Computed values

Within PBEsol, RuMnSi₂ in No. 4 is found to have a theoretical density of 7.300 g/cm^3, a mean nearest-neighbor separation of 2.321 Å, a lattice parameter along the a axis of 4.580 Å, a b-axis length of 4.598 Å, a lattice parameter c of 4.584 Å and a conventional unit cell angle β of 90.13 °.
Ag2CoNiAl4 in P4mm was studied in r2SCAN, where its theoretical density equals 6.601 g/cm^3, its mean nearest-neighbor separation equals 2.580 Å, its lattice parameter along the a axis equals 2.891 Å, its lattice parameter c equals 13.28 Å and its ⟨dNN⟩ (Ag site, 14-fold coordination) equals 2.940 Å.